Simulation summary

| Compound | Space group | System | Method | Remark | Result |
|---|---|---|---|---|---|
| NbAl3 | I4/mmm | dissolved Zr, rich limits set by the pure elements or spontaneous vacancies, ignoring other compounds | r²SCAN | this method missed its lab check | equilibrium activation energy of diffusion by Al vacancies, from its most stable site (Nb-rich) 3.25 eV; equilibrium activation energy of diffusion by Al vacancies, from its most stable site (Al-rich) 6.46 eV |
| RuSi | Pm-3m | In at the Si position, chemical potentials bounded by the elemental phases or spontaneous vacancy formation, competing compounds not considered | RPBE on r²SCAN geometries | not checked against measurements | solution energy (Ru-rich, In from bulk In) 1.68 eV; solution energy (Si-rich, In from bulk In) 2.15 eV |
| rhombohedral Bi2Te3 | R-3m | Pd at the Bi position | r²SCAN+rVV10 with HSE06 band edges | a further charge may be stable; this method missed its lab check | highest stable charge 1 e |
| single yttrium atom on free-standing monolayer 1H-MoS2 with O in place of both S atoms of one column | - | - | r²SCAN+rVV10 | this method missed its lab check | energy relative to bulk Y (at its deepest site) 0.37 eV |
| post-reactive complex for RuOF4 + AlH(CH3)2 → RuH(O)F3 + Al(CH3)2F (ligand exchange, gas phase) | - | in the singlet electronic state | ωB97X-D3(BJ) | - | Ru-F distance (bond that the reaction breaks) 2.15 Å; Ru-F Mayer bond order (bond that the reaction breaks) 0.37; Al-H distance (bond that the reaction breaks) 3.09 Å; Al-H Mayer bond order (bond that the reaction breaks) 0.00; Ru-H distance (bond that the reaction forms) 1.56 Å; Ru-H Mayer bond order (bond that the reaction forms) 0.88 |
| hexagonal La2O3 | - | Co interstitial | r²SCAN | this charge state isn't settled | distance from the Co atom to its nearest neighbour, O (charge +5) 1.75 Å; distance from the Co atom to its nearest neighbour, O (charge +4) 1.78 Å; distance from the Co atom to its nearest neighbour, O (charge -3) 2.00 Å |
| In-Ga-Zn oxide (amorphous, 2:1:2 metal atomic ratio) | - | O atom (bonded to 1 In, 1 Ga and 2 Zn; 2.74 Å from the defect) at an O vacancy holding one H (charge -1; as H on metal; the missing O was bonded to 1 Ga and 3 Zn; nearest metals Zn at 1.7 Å, Ga at 2.1 Å, Zn at 2.5 Å, Zn at 2.8 Å and In at 2.8 Å) | LAK on r²SCAN geometries | such values missed their lab check; a learned potential made the glass; it may ionize in a larger cell; metals trap two of the electrons, and in HSE06 such forms are almost never as stable as charge +1 | quadrupole coupling C_Q of ¹⁷O 2.33 MHz |
| In-Ga-Zn oxide (amorphous, 2:1:3 metal atomic ratio) | - | In atom (bonded to 5 O; to 6 O without the defect; 2.34 Å from the defect) at an O vacancy (charge 0; the missing O was bonded to 3 In and 1 Zn; nearest metals In at 2.2 Å, In at 2.3 Å, Zn at 2.4 Å, Zn at 3.2 Å and Zn at 3.2 Å) | r²SCAN | not checked against measurements; a learned potential made the glass; it may ionize in a larger cell; includes a lasting rearrangement of the glass; with the core hole its sign may differ | initial-state In 1s binding-energy shift (relative to its element's mean in the defect-free film) 0.49 eV; initial-state In 1s binding-energy shift (relative to the same atom without the defect) 0.36 eV |
| B1 MgO | - | vacancy on the Mg sublattice complexed with Na at the Mg position, charge +1, spin 2, about C2v symmetry, nucleus: O with 4 Mg at 2.02 to 2.21 Å and 1 Na at 2.25 Å, with the most spin, mean of 2 alike | r²SCAN on HSE06 geometries | - | quadrupole coupling eQVzz/h of ¹⁷O -12.7 MHz; net spin on the atom (in its Voronoi cell) 0.704 electrons |
| adsorbate-free Ru(0001) | - | band of the S-C stretch of CH2 bonded to C and S (one mode per cell) at the reacting site after the step EtSH → SEt* + H* (EtSH dissociates at a bond to H), in-plane cell area of 1.0 nm² | rev-vdW-DF2 | such values missed their lab check in r2SCAN+rVV10; the product may have lower forms | harmonic wavenumber 597 cm-1 |
| amorphous In-Ga oxide (In:Ga = 1:2) | - | Ga atom (bonded to 5 O; 3.55 Å from the defect) at interstitial H (charge -1; as H on metal; nearest metals Ga at 1.7 Å, In at 1.9 Å, Ga at 3.1 Å, Ga at 3.2 Å and In at 3.2 Å) | r²SCAN | not checked against measurements; a learned potential made the glass; usually not the lowest form at this charge; includes a lasting rearrangement of the glass; without the cell's charged background, about 0.2 eV higher per unit of positive charge; with the core hole its sign may differ | initial-state Ga 1s binding-energy shift (relative to its element's mean in the defect-free film) -0.25 eV; initial-state Ga 1s binding-energy shift (relative to the same atom without the defect) 0.03 eV |
| SiH2Cl/Si-terminated Mo3Si(110) with an Cl precoverage of 8.9 nm⁻² | - | in-plane cell area 1.35 nm² | optB88-vdW//rev-vdW-DF2 | the same calculation in rev-vdW-DF2 missed its lab check on clean surfaces | formation energy (against SiH4(g), HCl(g) and H2(g)) -0.06 eV; change in adsorption energy from the clean surface (positive if weaker) 1.87 eV |
| the gas-phase reaction Zn(Me-amd)2 + H2O → Zn(OH)(Me-amd) + HMe-amd | - | Me-amd: N,N'-dimethylacetamidinato | ωB97M-V//PBE0-D3(BJ) | not checked against measurements | Gibbs energy of reaction at 298 K and 1 bar 22 kJ/mol; Gibbs energy of reaction at 500 K and 1 bar 10 kJ/mol; Gibbs energy of reaction at 700 K and 1 bar -2 kJ/mol |
| amorphous ternary oxide containing gallium and zinc in a mole ratio of 1 to 5 | - | O atom (neighbours Zn at 1.94 Å (which has 4 O), Zn at 1.97 Å (5 O), Zn at 1.99 Å (4 O), Zn at 2.06 Å (4 O)), melt-quench model no. 6, without defects | LAK ΔSCF on r²SCAN geometries | not checked against measurements; a learned potential made the glass | core-level O 1s binding-energy shift (relative to its element's mean in the defect-free film) 0.05 eV |
| w-AlN | - | Zn at the Al position complexed with Hf at the Al position, charge 0, atom: Zn with 4 N at 2.01 to 2.06 Å, part of the defect | r²SCAN | - | Bader charge of Zn (ground state) 1.08 e |
| Sn-alloyed SrZrO3 perovskite with 2 Sn on the Zr sublattice per 8 formula units | - | one SQS supercell relaxed to zero stress, P21/m symmetry, a_pc ≤ b_pc ≤ c_pc, monodomain, fixed-strain response at T = 0 K | LDA | the same calculation in r2SCAN+rVV10 missed its lab check | lowest principal static permittivity 23.7; middle principal static permittivity 26.8; highest principal static permittivity 29.3 |